Within rev-vdW-DF2, the band of the C-H stretch of CH bonded to two C and Hf (5 modes per cell) at the reacting site after the step O-H* + O-Hf(C5H5)(NMe2)2* → (O)2Hf(C5H5)(NMe2)* + HNMe2 (earlier: HfCp(NMe2)3 binds at O-H and loses NMe2 as HNMe2) on OH-terminated amorphous SiO2 (4.1 OH nm⁻²) (lateral cell size 1.5 nm²) (remark: such values missed their lab check in r2SCAN+rVV10; one small patch, and a learned potential made the glass; the product may have lower forms) is found to have a harmonic band position averaged over modes with intensities as weights of 3141 cm⁻¹. The band of the antisymmetric B-H stretch of BH2 bonded to two Si (one mode per cell) at the reacting site after the step B2H6(g) → BH3* + BH3(g) (at the two atoms of one dimer (bare Si and bare Si)) on Si (001) (2×1 phase, H-capped elsewhere) (lateral cell size 2.4 nm²) was studied in r²SCAN+rVV10 (remark: the product may have lower forms), where its harmonic vibrational wavenumber ν̃ equals 2603 cm⁻¹, its band position with Morse anharmonic correction equals 2500 cm⁻¹ and its harmonic frequency ω of the deuterated analog (D for H) equals 1947 cm⁻¹.